Calculated properties

1. Zn$_{3}$ScN$_{3}$ (P6$_{3}$/mmc, #194), neutral N monovacancy: r²SCAN change of the net moment by a vacancy 1 μB
2. Eu$_{3}$GaO (P2$_{1}$/m, #11): r²SCAN bulk modulus 47 GPa
3. Zn3Si8N10 (P21/m): r²SCAN calculated band gap 1.3 eV
4. Si16O31 (P312): r2SCAN+rVV10, with faces that a learned potential relaxed and DFT didn't formation energy of a 5 nm particle, from slabs that a learned potential relaxed and DFT didn't -2.818 eV per atom
5. SrRuSn2 (Cmcm), (010) surface: r²SCAN work function 2.5 eV
6. CsGe$_{8}$Nb$_{32}$Te$_{32}$ (P4/m, #83): r2SCAN+rVV10 magnetic moment 0.0 μB per atom
7. Ta$_{2}$CN (P4/mmm, #123): RPBE adsorption energy of H by RPBE -0.29 eV, adsorption energy of OH by RPBE -1.03 eV, adsorption energy of H less that of OH by RPBE 0.74 eV
8. MgGa3 (I-42d): r2SCAN+rVV10 volume 19 Å³ per atom